Computed values

At the r²SCAN-D4/SMD//B3LYP-D4 level, the aqueous cleavage of the Si-N bond of Si(NH2)3-NH2 (a cluster model of silicon nitride) by F⁻ (3 further explicit waters, etchant at 1 mol/L, associative path) (remark: this method missed its lab check) shows a Gibbs energy of the product complex relative to the separated reactants (25 °C) of -11.8 kJ/mol.